{"formula": "Sc2Ge2O7", "sg": "Fd-3m", "case": "holes", "xc": "r²SCAN + SOC", "Seebeck coefficient at 300 K (doping 1e+18 per cm³) [μV/K]": 770, "Seebeck coefficient at 300 K (doping 1e+19 per cm³) [μV/K]": 572, "Seebeck coefficient at 300 K (doping 1e+20 per cm³) [μV/K]": 374, "Seebeck coefficient at 300 K (doping 1e+21 per cm³) [μV/K]": 182}